Computed values

1. RbGaTe<sub>2</sub> in I-42d, no. 122: r2SCAN+rVV10 average volume per atom 36.6 Å³ per atom
2. KPtGa<sub>6</sub> in P4/mmm, no. 123: r2SCAN average volume per atom 19.8 Å³ per atom
3. ordered Mg<sub>0.8</sub>Cd<sub>0.2</sub>S in I4/m, no. 87: r2SCAN average volume per atom 18.2 Å³ per atom
4. Al<sub>7</sub>TiV<sub>7</sub>BO<sub>28</sub> in P1, no. 1: HSE06 average volume per atom 10.9 Å³ per atom
5. KSn<sub>2</sub>I<sub>4</sub>Br in P2<sub>1</sub>/c, no. 14: r2SCAN average volume per atom 40.1 Å³ per atom
6. Ni<sub>2</sub>Zn<sub>3</sub>Ge in Fd-3m, no. 227: r2SCAN+rVV10 average volume per atom 12.8 Å³ per atom
7. Ge<sub>2</sub>MoO<sub>7</sub> in Cm, no. 8: r2SCAN average volume per atom 16.5 Å³ per atom
8. NiV<sub>3</sub>O<sub>6</sub> in Ia-3, no. 206: r2SCAN average volume per atom 10.0 Å³ per atom
9. HfPbB in P-3m1, no. 164: revTPSS average volume per atom 17.6 Å³ per atom
10. Ir<sub>7</sub>Pd<sub>3</sub> in P-6m2, no. 187, spin-restricted: r2SCAN average volume per atom 14.4 Å³ per atom
11. GeSbTe in P3m1, no. 156: r2SCAN+rVV10 average volume per atom 28.7 Å³ per atom
12. KZr6AlSi9Te2 in P-4m2: r2SCAN+rVV10 average volume per atom 19.3 Å³ per atom